Simulation summary

Within r2SCAN+rVV10, CoCp2 adsorbed on bare RuAl(110) (coverage 1.00 per nm², intact) (remark: this method missed its lab check; partly dissociated, with a bond stretched by over 18%; at best metastable, as a reacted form is lower in r2SCAN+rVV10) is found to have an adsorbate binding energy E_b (more negative = stronger binding) of -2.53 eV. Ir(MeCp)(cod) adsorbed on Ir(211) precovered with 7.7 NH per nm² (1.82 nm² cell, cod: 1,5-cyclooctadiene) was studied in r2SCAN+rVV10//rev-vdW-DF2 (remark: the same calculation in rev-vdW-DF2 missed its lab check on clean surfaces), where its adsorption energy ΔE_ads (exothermic negative) equals -1.27 eV. SiMe4 adsorbed on bare rutile SnO2(110) (coverage 0.78 per nm², intact) was studied in rev-vdW-DF2//r2SCAN+rVV10 (remark: not checked against measurements; depends on the slab's thickness), where its adsorbate binding energy E_b (more negative = stronger binding) equals -0.90 eV. Within r2SCAN+rVV10//rev-vdW-DF2, CH3CH2CHCH2 on Rh(100) (remark: the same calculation in rev-vdW-DF2 missed its lab check) is found to have an adsorption energy ΔE_ads (exothermic negative) of -1.83 eV and an energy of formation from CH4(g) and H2(g) of 2.06 eV. Within rev-vdW-DF2, Al-terminated NiAl(100) with an adsorbed Cl atom (remark: this method missed its lab check) is found to have an adsorption energy ΔE_ads (exothermic negative) of -4.32 eV and an energy of formation from HCl(g) and H2(g) of -2.04 eV. hexafluorobutadiene adsorbed on amorphous HfO2 with 6.7 F per nm² (coverage 0.84 per nm², intact) was studied in r2SCAN+rVV10 (remark: not checked against measurements; one small patch, and a learned potential made the glass; the surface is metastable, as it has a lower form), where its adsorbate binding energy E_b (more negative = stronger binding) equals -0.96 eV. Within r2SCAN+rVV10//rev-vdW-DF2, SiI2 adsorbed on the Si-terminated TaSi2(10-12) surface precovered with 15.7 Si atoms/nm² (1.53 nm² cell) (remark: the same calculation in rev-vdW-DF2 missed its lab check on clean surfaces; the surface itself rearranges; the layer rearranges into a lower form than its reference; the layer is metastable) is found to have an adsorption energy ΔE_ads (exothermic negative) of -2.74 eV. Within r2SCAN+rVV10//rev-vdW-DF2, H2 adsorbed on Si-terminated Mo3Si(110) precovered with 8.9 Si per nm² (1.35 nm² cell) (remark: the same calculation in rev-vdW-DF2 missed its lab check on clean surfaces) is found to have an adsorption energy ΔE_ads (exothermic negative) of -0.06 eV. atomic iodine on the silicon-terminated (112) face of tetragonal MoSi2 precovered with oxygen at 14.5 atoms/nm² (1.24 nm² cell) was studied in optB88-vdW//rev-vdW-DF2 (remark: the same calculation in rev-vdW-DF2 missed its lab check on clean surfaces; the surface itself rearranges; the layer rearranges into a lower form than its reference; the layer has a lower arrangement that the search missed; may include a further rebuilding of the surface), where its adsorption energy ΔE_ads (exothermic negative) equals -3.61 eV and its change in adsorbate binding energy from the clean surface (positive = weakened, negative = strengthened) equals -0.88 eV. Within r2SCAN+rVV10//rev-vdW-DF2, RuOF4 adsorbed on Ru(0001) precovered with 11.8 H per nm² (1.02 nm² cell) (remark: the same calculation in rev-vdW-DF2 missed its lab check on clean surfaces) is found to have an adsorption energy ΔE_ads (exothermic negative) of -3.66 eV and a change in adsorbate binding energy from the clean surface (positive = weakened, negative = strengthened) of 1.74 eV.